Ge2SiN4 (I-42d, #122), +1% biaxial strain in the (001) plane; DFT-LDA; effective mass of electrons 0.33 m0
KBiHfTiO6 (F-43m, #216); LDA+U; calculated VBM–CBM gap 1.19 eV
GeSiO4 (C2, #5), -4.5% uniaxial strain along [001]; GGA-PBE; maximum distance from O to its first-shell neighbors 1.749 angstrom; mean transverse strain ε_trans 0.260 %
magnesium iodide (R-3m, #166), -2.4% biaxial strain in the (0001) plane; SevenNet-l3i5+D3(BJ) (machine-learned potential) (remark: without LO-TO splitting); highest phonon wavenumber at q = 0 (without LO–TO splitting) 240 1/cm
indium disilicate (C2/m, #12), at 6 GPa; GGA-PBEsol; maximum distance from Si to its first-shell neighbors 1.635 angstrom; volumetric strain -3.493 %
diamond-cubic germanium (Fd-3m, #227); HSE; calculated direct band gap 0.315 eV
LaIn3 (Pm-3m); GGA-PBE; mean atomic volume 27.4 Å³ per atom
ZrFeH2 (Cmcm, #63); MACE-MPA-0 (machine-learned potential); bulk modulus B 167 GPa